Calculated properties

Within DFT-PBEsol, Ba2TiSnO6 (space group P4/mmm) (-1% biaxial strain in the (100) plane) is found to have a volume of 13 A^3/atom. monoclinic Ni3Sn3Sb (space group Cm, monoclinic) ((100)-plane biaxial strain: +1.5%) was studied in DFT (r2SCAN), where its N(E) within ~0.2 eV of E_F equals 0.424 states/eV per atom.